First-principles data

According to PBEsol, Mg2NiAl (P63/mmc) has a calculated band gap of 0.00 eV.
According to rMS-RPBEl, ZrKO$_3$ (C2/m) has a calculated band gap of 3.58 eV.
According to PBEsol, Zn$_2$SiGeP$_2$Sb$_2$ (P1) (1:1 superlattice) has a calculated band gap of 0.52 eV.
According to r²SCAN, TiZrGe$_4$ (P2/c) (2:2 superlattice) has a calculated band gap of 0.00 eV.